Simulation summary

We ran DFT-r2SCAN on Al2MgBaSi (space group Imm2, No. 44) and found that its electronic DOS in a window of about ±0.4 eV centered on the Fermi energy is 0.289 states/eV per atom. When a sheet of MnTe2S6 (space group C2/m, No. 12) (2-layer) is calculated with r2SCAN+rVV10, the electron affinity (EA) is 5.6 eV. When a sheet of Nb3S4 (space group P-3m1, No. 164) (layer count 1) is calculated with HSE06+D3(BJ), the work function is 5.8 eV. We ran TASK on a GaCaI3(110) slab (space group C2/m, No. 12) (12.9 Å thin film) and found that its IP is 6.2 eV. We ran PET-MAD-S 1.6 (machine-learned potential) on SnSi3C (space group Imm2, No. 44) and found that its minimum optical phonon frequency ω_min at the Γ point (imaginary modes negative) is 89.81 cm-1. We ran DFT-r2SCAN on an AuPtCa2(110) slab (space group P4/mmm, No. 123) (5.0 Å thin film) and found that its E_surf is 0.7 J/m^2. When a Mg3Se2Te(010) slab (space group Cc, No. 9) (19.4 Å thin film) is calculated with HISS, the computed VBM–CBM gap is 3.7 eV. When a sheet of In2S2Se (space group R-3m, No. 166) (2-layer) is calculated with rVV10 (remark: doubtful: the cells may differ in a second way, such as a distortion that only some of them made, so their differences needn't come from the stated change), the IP is 6.4 eV. When gallium-site mercury (next to 2 Al and 3 Ga) in AlGa6La (space group P4/mmm, No. 123) (sublattice concentration 1/24) is calculated with SOGGA, the electronic DOS in a window of about ±0.4 eV centered on the Fermi energy is 0.358 states/eV per atom. We ran DFT (LDA) on a Pt2CoCr(100) slab (space group I4/mmm, No. 139) (5.6 Å thin film) (remark: not the ground state) and found that its net magnetization is 1.2 Bohr magnetons per atom. When a BiNbZr3(001) slab (space group C2/m, No. 12) (11.0 Å thin film) is calculated with DFT-PBEsol, the E_surf is 0.8 J/m^2. When a PtFeHf2Sb2(110) slab (space group I-42d, No. 122) (8.8 Å thin film) is calculated with DFT-PBEsol, the work function is 4.1 eV.